Calculated properties

MnCo15 (space group Pm-3m) by vdW-DF2 -> electronic density of states near the Fermi level (within about 0.4 eV) 1.551 states/eV per atom, spin polarisation of the electronic states near the Fermi level -75.53 %, largest single-site spin moment (m_max) 3.049 Bohr magnetons
Ga2SeS (space group Cm), -2% uniaxial strain along [100] by rev-vdW-DF2 (remark: doubtful: it relaxed to a cell whose proportions differ from the given one's by over 8%) -> strain energy 1.671 meV per atom, longitudinal stress in uniaxial tension (+) or compression (−) -1.215 GPa
MgHgPb2As4 (space group I-4), +0.5% biaxial strain in the (001) plane by TM -> volume per atom 29.3 Å³/atom
Cu2YMnSe4 (space group I-42m) by MACE-MPA-0 (machine-learned potential) (remark: without LO-TO splitting) -> ω_max(Γ) 224 1/cm
Li3Y3Pd2PtSi3 (space group Imm2) by revTPSS (remark: doubtful) -> hole conductivity effective mass (directional harmonic mean) 0.270 m0
CoAu2AgIn (space group P3m1) by vdW-DF -> electronic density of states near the Fermi level (within about 0.2 eV) 0.847 states/eV per atom, spin polarisation of the electronic states near the Fermi level -51.62 %, largest single-site spin moment (m_max) 1.236 Bohr magnetons
tetragonal CHN (space group I4mm), at 2 GPa by optB86b-vdW -> calculated lowest direct bandgap 5.968 eV
BaBiO3 (space group Pm-3m) by LDA -> electronic density of states near the Fermi level (within about 0.2 eV) 0.159 states/eV per atom
Co3PtPd3Al (space group C2/c) by HSE06 (remark: doubtful: it includes the strain energy of another functional's geometry) -> formation enthalpy -0.43 eV per atom
C12H10CuN12 (space group P-1) by HSE06+D3(BJ) -> largest single-site spin moment (m_max) 0.748 Bohr magnetons
Mn2CoGe (space group F-43m), at 4 GPa by r2SCAN (remark: doubtful) -> volume per atom 11.8 Å³/atom
ZrSHCl (space group R3m) by PBE0 -> calculated lowest direct bandgap 3.791 eV
BaMg2AgSi (space group I4mm), (001)-plane biaxial strain: +3% by r2SCAN (remark: doubtful: the average over energy may be far from the value at the Fermi level itself, and can even change the other way) -> electronic density of states near the Fermi level (within about 0.2 eV) 0.428 states/eV per atom
NbSi5C6 (space group P-4m2) by PBEsol -> formation enthalpy -0.08 eV per atom
Sn2NiF6 (space group P-3), (10-10)-layered antiferromagnetic order by rVV10 -> volume per atom 13.7 Å³/atom
Ti5Ga3 (space group Cmmm) by rMS-RPBEl -> formation enthalpy -0.43 eV per atom